First-principles data

Within DFT-r2SCAN, Mo on Mg's site in MgZn3Se4 (P-43m) (an ordered alloy) is found to have a molybdenum Bader net charge at a total defect charge of +2 of 1.30 e, a molybdenum Bader net charge at a total defect charge of +1 of 1.19 e, a molybdenum Bader net charge at a total defect charge of 0 of 0.99 e and a molybdenum Bader net charge at a total defect charge of -1 of 0.68 e.

Within r²SCAN+rVV10, a molybdenum-for-magnesium substitution (MoMg) in MgZnSe2 (P-4m2, no. 115) (alloy with ordered site occupancies) is found to have a molybdenum Bader net charge at a total defect charge of +2 of 1.30 e, a molybdenum Bader net charge at a total defect charge of +1 of 1.17 e and a molybdenum Bader net charge at a total defect charge of -1 of 0.66 e.